First-principles data

Within r2SCAN+rVV10, the band of the skeletal bend at CH bonded to two C and Hf (mixed with the skeletal bend at C bonded to three C and Hf; Hf-C stretch of C bonded to three C and Hf; the 3rd highest in wavenumber of 3 such; 2 modes per cell) at the reacting site after the step O-H* + Hf(MeCp)2Me(OMe) → O-Hf(MeCp)2Me* + MeOH on hydroxylated α-cristobalite SiO₂(101) (single silanols, 4.9 OH/nm²) (computational cell 1.6 nm² in area) (remark: such values missed their lab check in r2SCAN+rVV10; the product may have lower forms) is found to have a harmonic vibrational frequency of the band's lowest mode of 358 cm-1 and a position of the band's highest-lying mode in the harmonic approximation of 366 cm-1.

Within r2SCAN+rVV10, the band of the antisymmetric C-H stretch of CH3 bonded to N (the higher in wavenumber of 2 such; 2 modes per cell) at the reacting site after the step SiMe3(NMe2) → SiMe3* + NMe2* on pristine β-Ga₂O₃(010) (computational cell 1.4 nm² in area) (remark: such values missed their lab check in r2SCAN+rVV10; the product may have lower forms) is found to have a harmonic vibrational frequency of the band's lowest mode of 3131 cm-1 and a position of the band's highest-lying mode in the harmonic approximation of 3141 cm-1.

Within r2SCAN+rVV10, the band of the antisymmetric deformation of CH3 bonded to N (mixed with the umbrella of CH3 bonded to N; 17 modes per cell) at the reacting site after the step Hf(NMe2)4 → Hf(NMe2)3* + NMe2* on clean AlN(101̄0) (computational cell 0.9 nm² in area) (remark: the product may have lower forms) is found to have a harmonic vibrational frequency of the band's lowest mode of 1435 cm-1, a position of the band's highest-lying mode in the harmonic approximation of 1516 cm-1, a harmonic vibrational wavenumber for light polarised along the surface normal of 1497 cm-1 and a harmonic IR band position for light polarized parallel to the surface of 1474 cm-1.

The band of the Si-N stretch of NH2 bonded to Si (mixed with the motion of the slab's own bonds; 6 modes per cell) at the reacting site after the step N-H* + MoF6 → N-MoF5* + HF on β-Si₃N₄(0001) surface terminated with 6.0 NH₂ and 6.0 NH per nm² (computational cell 1.5 nm² in area) was studied in r2SCAN+rVV10 (remark: such values missed their lab check in r2SCAN+rVV10; other bonds also changed, which the equation doesn't show; the product may have lower forms), where its harmonic vibrational frequency of the band's lowest mode equals 850 cm-1, its position of the band's highest-lying mode in the harmonic approximation equals 896 cm-1, its harmonic vibrational wavenumber for light polarised along the surface normal equals 878 cm-1 and its harmonic IR band position for light polarized parallel to the surface equals 868 cm-1.

The band of the wag of CH2 bonded to two C (2 modes per cell) at the reacting site after the step Ru(EtCp)2 → C14H17Ru* + H* (Ru(EtCp)2 dissociates at a C-H bond of an ethyl's CH3) on (2×2)-O/Ir(111), 0.25 ML in fcc hollow sites (computational cell 1.0 nm² in area) was studied in r2SCAN+rVV10 (remark: such values missed their lab check in r2SCAN+rVV10; the product may have lower forms), where its harmonic vibrational frequency of the band's lowest mode equals 1299 cm-1 and its position of the band's highest-lying mode in the harmonic approximation equals 1325 cm-1.

Within r2SCAN+rVV10, the band of the rock of GeH3 bonded to Ge (4 modes per cell) at the reacting site after the step Ge2H6(g) → GeH3* + GeH3* (at the two atoms of one dimer (bare Ge and bare Ge)) on otherwise H-terminated Ge(001)-2×1 (computational cell 2.6 nm² in area) (remark: the product may have lower forms) is found to have a harmonic vibrational frequency of the band's lowest mode of 443 cm-1 and a position of the band's highest-lying mode in the harmonic approximation of 456 cm-1.

Within r2SCAN+rVV10, the band of the Si-O stretch of O bonded to Ga and Si (mixed with the Ga-O stretch of O bonded to Ga and Si; 2 modes per cell) at the reacting site after the step O-H* + O-SiMe2(NMe2)* → (O)2SiMe2* + HNMe2 (earlier: SiMe2(NMe2)2 binds at O-H and loses NMe2 as HNMe2) on amorphous InGaZnO₄ surface carrying 6.9 × 10¹⁴ OH/cm² (computational cell 1.2 nm² in area) (remark: such values missed their lab check in r2SCAN+rVV10; one small patch, and a learned potential made the glass; the product may have lower forms) is found to have a harmonic vibrational frequency of the band's lowest mode of 946 cm-1, a position of the band's highest-lying mode in the harmonic approximation of 963 cm-1, a harmonic vibrational wavenumber for light polarised along the surface normal of 949 cm-1 and a harmonic IR band position for light polarized parallel to the surface of 956 cm-1.

The band of the symmetric stretch of H bonded to Mo and Si (mixed with the antisymmetric stretch of H bonded to Mo and Si; 2 modes per cell) at the reacting site after the step SiH3(NiPr2) → SiH3* + NiPr2* on bare Mo(110) (1.1 nm² cell) was studied in r2SCAN+rVV10 (remark: such values missed their lab check in r2SCAN+rVV10; the product may have lower forms), where its harmonic vibrational frequency of the band's lowest mode equals 1529 cm-1 and its position of the band's highest-lying mode in the harmonic approximation equals 1539 cm-1.

Within r2SCAN+rVV10, the band of the rock of CH3 bonded to N (the lower in wavenumber of 2 such; 3 modes per cell) at the reacting site after the step SiMe3(NMe2) → SiMe3* + NMe2* on clean InP(110) (computational cell 1.5 nm² in area) (remark: the product may have lower forms) is found to have a harmonic vibrational frequency of the band's lowest mode of 1072 cm-1 and a position of the band's highest-lying mode in the harmonic approximation of 1139 cm-1.

Within r2SCAN+rVV10, the band of the O-H stretch of weakly hydrogen-bonded OH bonded to two Al (2 modes per cell) at the reacting site before the step O-H* + O-HfCl3* → (O)2HfCl2* + HCl (earlier: HfCl4 binds at O-H and loses Cl as HCl) on hydroxylated α-Al₂O₃(0001) with a bridging OH density of 15.3 nm⁻² (computational cell 1.4 nm² in area) (remark: such values missed their lab check in r2SCAN+rVV10) is found to have a harmonic vibrational frequency of the band's lowest mode of 3728 cm-1 and a position of the band's highest-lying mode in the harmonic approximation of 3738 cm-1.

Within r2SCAN+rVV10, the band of the antisymmetric Hf-O stretch of OH bonded to two Hf (mixed with the symmetric Hf-O stretch of OH bonded to two Hf; bend of OH bonded to two Hf; 4 modes per cell) on HfO₂(001) (monoclinic, hydroxylated, 7.6 bridging OH/nm²) (computational cell 1.1 nm² in area) (remark: such values missed their lab check in r2SCAN+rVV10; less sure, as it couples to atoms that were held) is found to have a harmonic vibrational frequency of the band's lowest mode of 480 cm-1 and a position of the band's highest-lying mode in the harmonic approximation of 524 cm-1.

The band of the antisymmetric deformation of CH3 bonded to C (2 modes per cell) at the reacting site after the step Pt(MeCp)Me3 → Pt(MeCp)Me2* + Me* on ruthenium(0001) carrying a quarter monolayer of oxygen in hcp hollows, (2×2) (computational cell 1.0 nm² in area) was studied in r2SCAN+rVV10 (remark: such values missed their lab check in r2SCAN+rVV10; the product may have lower forms), where its harmonic vibrational frequency of the band's lowest mode equals 1470 cm-1 and its position of the band's highest-lying mode in the harmonic approximation equals 1482 cm-1.

The band of the C-H stretch of CH bonded to two C and Hf (8 modes per cell) at the reacting site after the step Si-H* + Hf(MeCp)2Me(OMe) → Si-Hf(MeCp)2(OMe)* + CH4 on Si(100)-(2×1)-H phase with all dimers doubly occupied as H–Si–Si–H (computational cell 1.2 nm² in area) was studied in r2SCAN+rVV10 (remark: the product may have lower forms), where its harmonic vibrational frequency of the band's lowest mode equals 3190 cm-1 and its position of the band's highest-lying mode in the harmonic approximation equals 3233 cm-1.

The band of the umbrella of CH3 bonded to N (mixed with the antisymmetric deformation of CH3 bonded to N; 2 modes per cell) at the reacting site after the step SiMe3(NMe2) → SiMe3* + NMe2* on W(110), with half a layer of O in threefold hollows (2×1) (1.1 nm² cell) was studied in r2SCAN+rVV10 (remark: such values missed their lab check in r2SCAN+rVV10; the product may have lower forms), where its harmonic vibrational frequency of the band's lowest mode equals 1390 cm-1 and its position of the band's highest-lying mode in the harmonic approximation equals 1410 cm-1.

Within r2SCAN+rVV10, the band of the antisymmetric deformation of CH3 bonded to N (4 modes per cell) at the reacting site before the step SiMe3* → SiMe2* + Me* (earlier: SiMe3(NMe2) dissociates at its bond to NMe2) on Al(111) (clean) (computational cell 1.1 nm² in area) (remark: such values missed their lab check in r2SCAN+rVV10) is found to have a harmonic vibrational frequency of the band's lowest mode of 1450 cm-1 and a position of the band's highest-lying mode in the harmonic approximation of 1488 cm-1.

Within r2SCAN+rVV10, the band of the rock of GeH3 bonded to Si (mixed with the motion of the slab's own bonds; 4 modes per cell) at the reacting site after the step Ge2H6(g) → GeH3* + GeH3* (at the two atoms of one dimer (bare Si and bare Si)) on otherwise H-covered Si0.5Ge0.5(001)-2×1 (2.5 nm² cell) (remark: the product may have lower forms) is found to have a harmonic vibrational frequency of the band's lowest mode of 462 cm-1 and a position of the band's highest-lying mode in the harmonic approximation of 487 cm-1.